According to LAK on r2SCAN geometries, a Zn atom (neighbours O at 1.93, 1.94 and 2.04 Å; nearest metal Zn at 2.71 Å; 1.97 Å from the defect) at an O vacancy (charge +1; the missing O was bonded to 4 Zn; nearest metals Zn at 1.8 Å, Zn at 2.0 Å, Zn at 2.2 Å, Zn at 2.7 Å and Zn at 3.6 Å) in amorphous Ga-Zn oxide (Ga:Zn = 1:5) (remark: not checked against measurements; a learned potential made the glass; the isotropic part lacks core polarization; this form is never the stable one in HSE06) has a contact hyperfine coupling to the Zn-67 nucleus of 177 MHz, a principal ⁶⁷Zn hyperfine coupling constant of smallest magnitude of 165 MHz, an intermediate-magnitude principal value of the ⁶⁷Zn hyperfine tensor of 168 MHz and a principal ⁶⁷Zn hyperfine coupling constant of largest magnitude of 197 MHz. At the r2SCAN level, a Zn atom (neighbours O at 1.95, 2.02, 2.02 and 2.11 Å; H at 1.69 Å; nearest metal Zn at 2.95 Å; 1.69 Å from the defect) at interstitial H (charge 0; as H on metal; nearest metals Zn at 1.7 Å, Zn at 1.7 Å, Zn at 2.4 Å, Zn at 2.7 Å and Zn at 2.8 Å) in a-InZnO (In:Zn = 1:5) (remark: a learned potential made the glass; the isotropic part lacks core polarization; this form is never the stable one in HSE06) shows a contact hyperfine coupling to the Zn-67 nucleus of -40.5 MHz, a principal ⁶⁷Zn hyperfine coupling constant of smallest magnitude of -22.4 MHz, an intermediate-magnitude principal value of the ⁶⁷Zn hyperfine tensor of -38.3 MHz and a principal ⁶⁷Zn hyperfine coupling constant of largest magnitude of -60.8 MHz. At the r2SCAN level, a Zn atom (neighbours O at 1.92, 2.01 and 2.10 Å; H at 1.74 Å; nearest metal Zn at 2.91 Å; 1.74 Å from the defect) at an O vacancy holding one H (charge 0; as H on metal; the missing O was bonded to 2 In and 2 Zn; nearest metals In at 1.8 Å, In at 2.2 Å, Zn at 2.3 Å, Zn at 2.5 Å and Ga at 4.0 Å) in low-density a-InGaZnO₄ model with ρ = 5.24 g·cm⁻³ (remark: not checked against measurements; a learned potential made the glass; the isotropic part lacks core polarization; this form is never the stable one in HSE06) shows a contact hyperfine coupling to the Zn-67 nucleus of 38.2 MHz, a principal ⁶⁷Zn hyperfine coupling constant of smallest magnitude of 34.7 MHz, an intermediate-magnitude principal value of the ⁶⁷Zn hyperfine tensor of 35.7 MHz and a principal ⁶⁷Zn hyperfine coupling constant of largest magnitude of 44.3 MHz. At the LAK on r2SCAN geometries level, a Zn atom (neighbours O at 2.02, 2.05, 2.06 and 2.24 Å; H at 1.76 Å; nearest metal Zn at 2.76 Å; 1.76 Å from the defect) at interstitial H (charge 0; as H on metal; nearest metals Zn at 1.7 Å, Zn at 1.8 Å, Zn at 2.5 Å, Zn at 2.8 Å and Zn at 2.8 Å) in a-InZnO (In:Zn = 1:3) (remark: a learned potential made the glass; the structure isn't a minimum in HSE06; the isotropic part lacks core polarization; this form is never the stable one in HSE06) shows a contact hyperfine coupling to the Zn-67 nucleus of -34.4 MHz, a principal ⁶⁷Zn hyperfine coupling constant of smallest magnitude of -17.9 MHz, an intermediate-magnitude principal value of the ⁶⁷Zn hyperfine tensor of -38.3 MHz and a principal ⁶⁷Zn hyperfine coupling constant of largest magnitude of -47.0 MHz. According to r2SCAN, a Zn atom (neighbours O at 1.88, 1.95, 1.96 and 2.27 Å; nearest metal Ga at 2.94 Å; 4.4 Å from the defect) at an O vacancy (charge +1; the missing O was bonded to 3 Ga; nearest metals Ga at 1.7 Å, Ga at 1.9 Å, Ga at 2.2 Å, Ga at 3.4 Å and Ga at 3.5 Å) in amorphous In-Ga-Zn-O (In:Ga:Zn = 1:3:2) (remark: not checked against measurements; a learned potential made the glass; the isotropic part lacks core polarization; this form is never the stable one in HSE06) has a contact hyperfine coupling to the Zn-67 nucleus of 6.5 MHz, a principal ⁶⁷Zn hyperfine coupling constant of smallest magnitude of 5.6 MHz, an intermediate-magnitude principal value of the ⁶⁷Zn hyperfine tensor of 6.3 MHz and a principal ⁶⁷Zn hyperfine coupling constant of largest magnitude of 7.4 MHz. According to HSE06 on r2SCAN geometries, a Zn atom (neighbours O at 1.94, 1.95, 2.02 and 2.05 Å; H at 1.85 Å; nearest metal Zn at 2.75 Å; 1.85 Å from the defect) at interstitial H (charge 0; as H on metal; nearest metals Zn at 1.8 Å, Zn at 1.9 Å, Zn at 2.4 Å, In at 2.6 Å and In at 2.9 Å) in amorphous In-Zn oxide (In:Zn = 2:1) (remark: a learned potential made the glass; the structure isn't a minimum in HSE06; the isotropic part lacks core polarization; this form is never the stable one in HSE06) has a contact hyperfine coupling to the Zn-67 nucleus of -53.2 MHz, a principal ⁶⁷Zn hyperfine coupling constant of smallest magnitude of -44.4 MHz, an intermediate-magnitude principal value of the ⁶⁷Zn hyperfine tensor of -51.5 MHz and a principal ⁶⁷Zn hyperfine coupling constant of largest magnitude of -63.6 MHz. According to HSE06 on r2SCAN geometries, a Zn atom (neighbours O at 1.94, 1.95 and 2.01 Å; nearest metal Zn at 2.90 Å; 3.78 Å from the defect) at an O vacancy holding one H (charge 0; as H on metal; the missing O was bonded to 1 Ga and 3 Zn; nearest metals Zn at 1.7 Å, Zn at 1.9 Å, Zn at 2.3 Å, Ga at 2.7 Å and Zn at 3.3 Å) in a-GaZnO (Ga:Zn = 1:2) (remark: not checked against measurements; a learned potential made the glass; the isotropic part lacks core polarization; this form is never the stable one in HSE06) has a contact hyperfine coupling to the Zn-67 nucleus of 120 MHz, a principal ⁶⁷Zn hyperfine coupling constant of smallest magnitude of 114 MHz, an intermediate-magnitude principal value of the ⁶⁷Zn hyperfine tensor of 116 MHz and a principal ⁶⁷Zn hyperfine coupling constant of largest magnitude of 131 MHz. According to HSE06 on r2SCAN geometries, a Zn atom (neighbours O at 1.98, 2.00, 2.03 and 2.10 Å; nearest metal Ga at 3.19 Å; 2.49 Å from the defect) at interstitial H (charge 0; as H on metal; nearest metals Zn at 1.7 Å, In at 2.3 Å, Zn at 2.5 Å, Ga at 2.6 Å and Ga at 3.2 Å) in amorphous In-Ga-Zn-O (In:Ga:Zn = 1:3:6) (remark: a learned potential made the glass; the structure isn't a minimum in HSE06; the isotropic part lacks core polarization; this form is never the stable one in HSE06) has a contact hyperfine coupling to the Zn-67 nucleus of -7.4 MHz, a principal ⁶⁷Zn hyperfine coupling constant of smallest magnitude of -6.9 MHz, an intermediate-magnitude principal value of the ⁶⁷Zn hyperfine tensor of -7.6 MHz and a principal ⁶⁷Zn hyperfine coupling constant of largest magnitude of -7.8 MHz. At the HSE06 on r2SCAN geometries level, a Zn atom (neighbours O at 1.87, 1.93 and 1.99 Å; nearest metal Ga at 3.06 Å; 2.1 Å from the defect) at an O vacancy holding one H (charge 0; as H on metal; the missing O was bonded to 2 Ga and 1 Zn; nearest metals Zn at 2.1 Å, In at 2.1 Å, In at 2.5 Å, Ga at 3.2 Å and Ga at 3.6 Å) in amorphous In-Ga-Zn-O (In:Ga:Zn = 2:3:1) (remark: not checked against measurements; a learned potential made the glass; the isotropic part lacks core polarization; this form is never the stable one in HSE06) shows a contact hyperfine coupling to the Zn-67 nucleus of 25.0 MHz, a principal ⁶⁷Zn hyperfine coupling constant of smallest magnitude of 20.0 MHz, an intermediate-magnitude principal value of the ⁶⁷Zn hyperfine tensor of 23.2 MHz and a principal ⁶⁷Zn hyperfine coupling constant of largest magnitude of 31.6 MHz. At the HSE06 on r2SCAN geometries level, a Zn atom (neighbours O at 1.89, 1.92, 2.02 and 2.16 Å; nearest metal Zn at 2.66 Å; 2.46 Å from the defect) at an O vacancy (charge +1; the missing O was bonded to 1 In and 2 Zn; nearest metals In at 1.4 Å, Zn at 2.5 Å, Zn at 2.8 Å, In at 3.0 Å and Zn at 3.2 Å) in amorphous In-Ga-Zn-O (In:Ga:Zn = 2:1:3) (remark: not checked against measurements; a learned potential made the glass; the isotropic part lacks core polarization; this form is never the stable one in HSE06) shows a contact hyperfine coupling to the Zn-67 nucleus of -6.8 MHz, a principal ⁶⁷Zn hyperfine coupling constant of smallest magnitude of -5.2 MHz, an intermediate-magnitude principal value of the ⁶⁷Zn hyperfine tensor of -6.8 MHz and a principal ⁶⁷Zn hyperfine coupling constant of largest magnitude of -8.2 MHz. At the HSE06 on r2SCAN geometries level, a Zn atom (neighbours O at 1.85, 1.97 and 1.99 Å; nearest metal Zn at 2.85 Å; 2.02 Å from the defect) at an O vacancy (charge +1; the missing O was bonded to 2 In and 2 Zn; nearest metals In at 1.8 Å, Zn at 2.0 Å, In at 2.6 Å, Zn at 3.0 Å and Zn at 3.0 Å) in a-InZnO (In:Zn = 1:2) (remark: not checked against measurements; a learned potential made the glass; the isotropic part lacks core polarization; this form is never the stable one in HSE06) shows a contact hyperfine coupling to the Zn-67 nucleus of 96.0 MHz, a principal ⁶⁷Zn hyperfine coupling constant of smallest magnitude of 88.0 MHz, an intermediate-magnitude principal value of the ⁶⁷Zn hyperfine tensor of 89.0 MHz and a principal ⁶⁷Zn hyperfine coupling constant of largest magnitude of 110 MHz. According to r2SCAN, a Zn atom (neighbours O at 1.88, 1.99 and 2.38 Å; nearest metal Ga at 3.11 Å; 1.89 Å from the defect) with the most spin in its sphere at an O vacancy (charge +1; the missing O was bonded to 1 Ga and 3 Zn; nearest metals Zn at 1.9 Å, Zn at 2.0 Å, Zn at 2.1 Å, Ga at 2.1 Å and Ga at 3.2 Å) in a-GaZnO (Ga:Zn = 1:1) (remark: not checked against measurements; a learned potential made the glass; the isotropic part lacks core polarization; this form is never the stable one in HSE06) has a contact hyperfine coupling to the Zn-67 nucleus of 376 MHz, a principal ⁶⁷Zn hyperfine coupling constant of smallest magnitude of 366 MHz, an intermediate-magnitude principal value of the ⁶⁷Zn hyperfine tensor of 368 MHz and a principal ⁶⁷Zn hyperfine coupling constant of largest magnitude of 392 MHz. At the r2SCAN level, the metal with the most spin at interstitial H (charge 0; with a neutral H atom or a hole on O) in amorphous Ga-Zn oxide (Ga:Zn = 2:1) (remark: a learned potential made the glass; the isotropic part lacks core polarization; such forms are almost never the stable ones; some sites aren't minima in HSE06) shows an isotropic ⁶⁷Zn hyperfine coupling (mean over 4 sites where that is Zn) of -58.0 MHz, an isotropic ⁶⁷Zn hyperfine coupling (lowest of 4 sites where that is Zn) of -82.0 MHz, an isotropic ⁶⁷Zn hyperfine coupling (highest of 4 sites where that is Zn) of -44.0 MHz and a scatter (1σ) of the isotropic ⁶⁷Zn hyperfine coupling (over 4 sites where that is Zn) of 18 MHz. At the r2SCAN level, a Zn atom (neighbours O at 1.93, 1.97 and 1.98 Å; nearest metal In at 3.01 Å; 1.7 Å from the defect) at an O vacancy (charge +1; the missing O was bonded to 3 In and 1 Zn; nearest metals Zn at 1.7 Å, In at 2.1 Å, In at 2.4 Å, In at 2.7 Å and In at 3.4 Å) in amorphous In-Ga-Zn-O (In:Ga:Zn = 3:1:2) (remark: not checked against measurements; a learned potential made the glass; it may ionize in a larger cell; the isotropic part lacks core polarization; this form is never the stable one in HSE06) shows a contact hyperfine coupling to the Zn-67 nucleus of 82.5 MHz, a principal ⁶⁷Zn hyperfine coupling constant of smallest magnitude of 76.4 MHz, an intermediate-magnitude principal value of the ⁶⁷Zn hyperfine tensor of 77.0 MHz and a principal ⁶⁷Zn hyperfine coupling constant of largest magnitude of 94.0 MHz. At the r2SCAN level, a Zn atom (neighbours O at 1.90, 1.96, 2.03 and 2.16 Å; nearest metal Zn at 3.04 Å; 4.82 Å from the defect) at an O vacancy (charge +1; the missing O was bonded to 2 In and 1 Ga; nearest metals In at 1.5 Å, Ga at 2.6 Å, In at 2.7 Å, Zn at 3.2 Å and In at 4.7 Å) in amorphous In-Ga-Zn-O (In:Ga:Zn = 4:1:1) (remark: not checked against measurements; a learned potential made the glass; the isotropic part lacks core polarization; this form is never the stable one in HSE06) shows a contact hyperfine coupling to the Zn-67 nucleus of 14.1 MHz, a principal ⁶⁷Zn hyperfine coupling constant of smallest magnitude of 13.6 MHz, an intermediate-magnitude principal value of the ⁶⁷Zn hyperfine tensor of 13.7 MHz and a principal ⁶⁷Zn hyperfine coupling constant of largest magnitude of 14.9 MHz. According to HSE06 on r2SCAN geometries, a Zn atom (neighbours O at 1.90 and 1.95 Å; nearest metal Ga at 2.82 Å; 1.78 Å from the defect) at an O vacancy holding one H (charge 0; as H on metal; the missing O was bonded to 1 Ga and 3 Zn; nearest metals Zn at 1.8 Å, Ga at 1.8 Å, Zn at 2.9 Å, Zn at 3.4 Å and Zn at 3.4 Å) in amorphous In-Ga-Zn-O (In:Ga:Zn = 1:1:2) (remark: not checked against measurements; a learned potential made the glass; the isotropic part lacks core polarization; this form is never the stable one in HSE06) has a contact hyperfine coupling to the Zn-67 nucleus of 273 MHz, a principal ⁶⁷Zn hyperfine coupling constant of smallest magnitude of 260 MHz, an intermediate-magnitude principal value of the ⁶⁷Zn hyperfine tensor of 266 MHz and a principal ⁶⁷Zn hyperfine coupling constant of largest magnitude of 293 MHz.